| formula | space group | theory | remark | average electron effective mass [m0] |
|---|---|---|---|---|
| Ga2B2AsPSb2 | C2 | revTPSS | doubtful: the gap is so narrow that the bands may be inverted | 0.26 |